Calculated properties

According to DFT-r2SCAN, Ba2FeSnO6 (space group Fm-3m, No. 225) has a spin wave stiffness D of 240 meV Å² and an exchange stiffness coefficient of 2.9 pJ/m.
According to r²SCAN + SOC, ZnVF5 (space group P2_1/c, No. 14) has a V orbital magnetic moment (spin quantization axis along [1 0 0.20]) of -0.039 μ_B.
According to DFT-r2SCAN, Dy2Zn(SO4)2(TeO3)2 (space group P-1, No. 2) (calculated at 300 K) has a phonon thermal conductivity of 2.0 W m⁻¹ K⁻¹, an isotopically pure lattice thermal conductivity of 2.1 W m⁻¹ K⁻¹, a lattice thermal conductivity at a crystallite size of 100 nm of 1.7 W m⁻¹ K⁻¹, a lattice thermal diffusivity of 0.94 mm²/s and a heat-capacity-weighted mean anharmonic linewidth relative to frequency (%) of 2.5.
At the r²SCAN + SOC level, Zn3In2S6 (space group P3m1, No. 156) (remark: The undoped crystal's own electrons and holes change the coefficient by 10 μV/K or more up to 10¹⁹ per cm³ at 600 K and up to 10¹⁹ at 900 K, and the second set's often at heavier doping and lower temperature too. Those values, of which some even have their sign reversed, hang on the gap, and on giving electrons and holes the same relaxation time. r2SCAN usually makes a gap too narrow. HSE06 gives these bands a gap of 0.74 eV) shows an undoped c-axis Seebeck coefficient at 300 K of -616 μV/K, an undoped c-axis Seebeck coefficient at 600 K of -354 μV/K and an undoped c-axis Seebeck coefficient at 900 K of -265 μV/K.
At the GW (G0W0@r²SCAN) level, BaNi2(PO4)2 (space group R-3, No. 148) shows a theoretical smallest direct gap of 5.65 eV and a theoretical SOC-corrected band gap of 5.62 eV.
At the DFT-r2SCAN level, Sc4FeGa3 (space group P4/mmm, No. 123) shows a C12 of 65.5 GPa and a C44 of 58.0 GPa.
According to r²SCAN+rVV10 with HSE06 band edges, Ag2BaGeS4 (001) covered by PbS (100) (remark: this method missed its lab check) has a conduction band discontinuity ΔE_c (positive if higher in PbS) of -0.80 eV.
According to r²SCAN + SOC, Sr4Y2Cu4Fe2O15 (space group Fmmm, No. 69) has an orbital moment μ_L of Fe for spins parallel to the a axis of -0.001 μ_B and a μ_orb of Fe (spins ∥ b) of 0.013 μ_B.
At the DFT-r2SCAN level, CsHgF2 (space group P21/c) shows a zz component of the Hg electric-field-gradient tensor in its principal axis system of -39.8 ×10²¹ V/m² and an EFG asymmetry (Hg) of 0.31.
At the HSE06 + SOC level, mobile holes (h⁺) in BaSn2IF5 (space group Pmma, No. 51) shows a Seebeck coefficient at 300 K and a carrier concentration of 1e+21 cm⁻³ of 17 μV/K.
According to DFT-r2SCAN, 193Ir Mössbauer spectroscopy of ScIrPtZn (space group Pmmm, No. 47) has an iridium quadrupole splitting Δ of 3.10 mm/s, a zz component of the Ir electric-field-gradient tensor in its principal axis system of 18.6 ×10²¹ V/m² and an EFG asymmetry (Ir) of 0.71.
According to HSE06 + SOC, negative charge carriers (e⁻) in Ba6Nb2O11 (space group P1, No. 1) has a Seebeck coefficient at 600 K and a carrier concentration of 1e+18 cm⁻³ of -708 μV/K, a Seebeck coefficient at 600 K and a carrier concentration of 1e+19 cm⁻³ of -510 μV/K, a Seebeck coefficient at 600 K and a carrier concentration of 1e+20 cm⁻³ of -312 μV/K and a Seebeck coefficient at 600 K and a carrier concentration of 1e+21 cm⁻³ of -122 μV/K.
At the HSE06 + SOC level, mobile holes (h⁺) in Tl2PbMo2O8 (space group R-3m, No. 166) shows a Seebeck coefficient at 900 K and a carrier concentration of 1e+18 cm⁻³ of 800 μV/K, a Seebeck coefficient at 900 K and a carrier concentration of 1e+19 cm⁻³ of 602 μV/K, a Seebeck coefficient at 900 K and a carrier concentration of 1e+20 cm⁻³ of 404 μV/K and a Seebeck coefficient at 900 K and a carrier concentration of 1e+21 cm⁻³ of 204 μV/K.
At the DFT-r2SCAN level, Sr2RhSi3 (space group Fmmm, No. 69) shows a daylight transmission at 10 nm thickness of 46 %.
At the r²SCAN+rVV10 level, Y3As2 (space group Pnma, No. 62) shows an average Bader charge of Y of 1.40 e and an average Bader charge of As of -2.10 e.
At the DFT-r2SCAN level, aluminium nitride shows an effective mass of the hole polaron of 1.9 m0.
At the DFT-r2SCAN level, CuAuAl (space group I4mm, No. 107) shows a zz component of the Au electric-field-gradient tensor in its principal axis system of -23.0 ×10²¹ V/m² and an EFG asymmetry (Au) of 0.00.
According to DFT-r2SCAN, Mg14CoSn (space group P-6m2, No. 187) has a mean Co Bader volume of 53.4 Å3 and a mean Sn Bader volume of 52.6 Å3.
At the DFT-r2SCAN level, BaSr3Zn (space group C2/m, No. 12) shows a zz component of the Ba electric-field-gradient tensor in its principal axis system of -4.85 ×10²¹ V/m², an EFG asymmetry (Ba) of 0.54, an absolute value of the nuclear quadrupole coupling constant of barium of 27.7 MHz, a highest zero-field quadrupole resonance frequency of the Ba nuclei of 14.5 MHz, a zz component of the Zn electric-field-gradient tensor in its principal axis system of 2.60 ×10²¹ V/m² and an EFG asymmetry (Zn) of 0.55.
According to DFT-r2SCAN, Ni8Au (space group I4/mmm) has a zz component of the Au electric-field-gradient tensor in its principal axis system of 3.68 ×10²¹ V/m², an EFG asymmetry (Au) of 0.00, an absolute value of the nuclear quadrupole coupling constant of gold of 48.6 MHz and a highest zero-field quadrupole resonance frequency of the Au nuclei of 24.3 MHz.
At the r²SCAN + SOC level, HfMnRh2 (space group P4/mmm, No. 123) shows a m_L(Hf) with spins along the c direction of -0.013 μ_B, a m_L(Mn) with spins along the c direction of 0.009 μ_B, a m_L(Rh) with spins along the c direction of 0.026 μ_B, an orbital moment μ_L of Mn for spins parallel to the a axis of 0.013 μ_B and an orbital moment μ_L of Rh for spins parallel to the a axis of 0.031 μ_B.
At the r²SCAN+rVV10 level, KMgPaTe3 (space group P2_1/m, No. 11) shows a net magnetization of 0.00 μB per atom.
According to DFT-r2SCAN, a neutral Ru monovacancy (V_Ru) in AlRuO4 (space group P2_1/c, No. 14) (ruthenium-rich environment) has a formation energy of the unrelaxed defect of 10.29 eV.
According to r²SCAN+rVV10, P63/mmc Os(0001) on R-3m LaSb5O12(10-14) has an interface dipole of -0.28 eV.